Simulation summary

ordered GaP0.4As0.6 in Imm2 by MACE-MPA-0 (machine-learned potential) → Hill shear modulus 40.64 GPa, aggregate Young's modulus Y (VRH) 103.2 GPa, Voigt-Reuss-Hill Poisson ratio ν_VRH 0.269, theoretical Vickers hardness (H_v, empirical model) 6.137 GPa, longitudinal sound velocity v_l (polycrystalline) 5.236 km s⁻¹, S-wave velocity of the polycrystalline material 2.941 km s⁻¹